With PBEsol, we obtain for RuRh3Co2 (space group P3m1) a cell volume per atom of 12.6 Å³/atom. Calculations on Hg8N4I3Cl (space group P-3m1) with PET-OMat-S (machine-learned potential) yield a cell volume per atom of 29.4 Å³/atom. Calculations on monoclinic Sb<sub>2</sub>STe<sub>2</sub> (space group P2/m, #10) with r2SCAN+D3(BJ) yield a cell volume per atom of 30.0 Å³/atom. With r2SCAN+SOC, we obtain for ordered Ba0.5Sr0.5CaZnN2 (space group Amm2, no. 38) a cell volume per atom of 18.7 Å³/atom.